Computed values

## rock-salt SrSe (Fm-3m), Li on Sr's site
r²SCAN+rVV10 with HSE06 band edges results
remark: further charges may be stable
number of unpaired electrons per defect of charge 0: 1
number of unpaired electrons per defect of charge -1: 0.00

## orthorhombic Sr2GeO4 (Fddd), Vac_O, at the defect's most favorable μ limit
r²SCAN with HSE06 band edges results
remark: further charges may be stable
E_form (EF at midgap): 0.82 eV